r²SCAN ΔSCF on r²SCAN+rVV10 geometries predicts that a surface Ir atom (bonded to O and 9 Ir, and to O of the adsorbate; 1.2 Å below the adsorbate-free surface's top heavy atom; one of 3 alike) beside reacted N2O (split into N2 (on Ir) and O (on Ir)) on Ir(111), with a quarter layer of O in fcc hollows (2×2) (coverage 0.98 per nm²) (remark: other products may be lower) has an Ir 4f7/2 core-level binding energy relative to EF (calibrated against one experimental peak) of 61.08 eV, a binding energy offset of the iridium 4f7/2 photoemission peak from the substrate's own peak of 0.27 eV, an initial-state component of the Ir 4f7/2 binding energy shift with respect to the substrate line of 0.20 eV and a relaxation contribution to the Ir 4f7/2 chemical shift with respect to the substrate peak of 0.07 eV.